Calculated properties

| formula | space group | case | method | result | lab value |
|---|---|---|---|---|---|
| MgRh₄ZnGa₂ | P4/mmm | neutral missing gallium atom (VGa) (site 2 of 2), 32-atom supercell | AM05 | DOS within ~0.4 eV of EF 0.515 states/eV per atom | - |
| Co₃Ni₃Si₄ | Pmm2 | gold-for-nickel substitution (AuNi) (next to 2 Co, 3 Ni and 6 Si), on 1 of 12 sublattice sites | DFT-LDA | DOS within ~0.4 eV of EF 0.780 states/eV per atom; spin polarization near EF -10.11 %; total spin moment per cell 2.812 μ_B; maximum local spin moment 0.431 μ_B | - |
| scheelite-type RbO₄I(001) slab | - | 9.7 Å thick | GGA-PBEsol | ionization energy 7.60 eV | - |
| chalcopyrite CuGaSe2 | I-42d | Hg substituting for Ga, 1 in 8 | r²SCAN+D3(BJ)-ATM | calculated largest energy gap near the Fermi level 0.588 eV; calculated E_gap (HOMO-LUMO) 0.000 eV | undoped CuGaSe2 (chalcopyrite, I-42d): band gap 1.7 eV (298 K) |